We ran r²SCAN on the (10-10) surface of MgPb2Se3 (P-3m1) (7.2 Å film) and found that its surface formation energy is 0.4 J/m^2. When a (001)-oriented surface of CrIr4 (I4/m, #87) (d_slab = 9.4 Å) is calculated with MACE-MPA-0 (machine-learned potential), the surface formation energy is 2.7 J/m^2. We ran PET-OMat-S (machine-learned potential) on the (100) surface of TaRhNiZn (I-4m2) (7.7 Å film) and found that its surface formation energy is 2.1 J/m^2. We ran r²SCAN+rVV10 on the (010) surface of PdNiTe (Pnma) (5.6 Å film) and found that its surface formation energy is 1.2 J/m^2. We ran r²SCAN on a (010)-oriented surface of Cd2HgSeTe2 (Cm, #8) (d_slab = 9.0 Å) and found that its surface formation energy is 0.2 J/m^2. We ran r²SCAN on a (100)-oriented surface of Al2BP2As (I-4m2, #119) (d_slab = 7.3 Å) and found that its surface formation energy is 0.9 J/m^2. When a (110)-oriented surface of Cs5F4Cl (C2/m, #12) (d_slab = 8.1 Å) is calculated with r²SCAN, the surface formation energy is 0.2 J/m^2. We ran r²SCAN on a (001)-oriented surface of Ir6NiGa5 (Immm, #71) (d_slab = 19.1 Å) (remark: doubtful) and found that its surface formation energy is 1.5 J/m^2. When the (11-20) surface of NdAlH6 (R-3m) (6.3 Å film) is calculated with PBEsol+SOC, the surface formation energy is 0.5 J/m^2. When a (110)-oriented surface of BaTa2O6 (C2/m, #12) (d_slab = 14.3 Å) is calculated with HSE, the surface formation energy is 0.6 J/m^2. When the (11-20) surface of SrPtO3 (R-3) (5.5 Å film) is calculated with HSE (remark: doubtful: it includes the strain energy of another functional's geometry), the surface formation energy is 1.2 J/m^2. When a (110)-oriented surface of Sc5Ni4Zn (P4/mmm, #123) (d_slab = 8.9 Å) is calculated with GGA-PBEsol, the surface formation energy is 1.4 J/m^2. When a (010)-oriented surface of LiLa2NbO6 (P21/c, #14) (d_slab = 11.5 Å) is calculated with HSE, the surface formation energy is 1.0 J/m^2. We ran PET-MAD-S 1.6 (machine-learned potential) on a (001)-oriented surface of TiVGe (Pnma, #62) (d_slab = 12.0 Å) and found that its surface formation energy is 2.5 J/m^2. When a (10-10)-oriented surface of BaPd2Ga (P63/mmc, #194) (d_slab = 3.8 Å) is calculated with PET-OMat-S (machine-learned potential), the surface formation energy is 1.0 J/m^2. We ran HSE on a (100)-oriented surface of YAsO (Imm2, #44) (d_slab = 9.8 Å) (remark: doubtful: it includes the strain energy of another functional's geometry) and found that its surface formation energy is 1.0 J/m^2.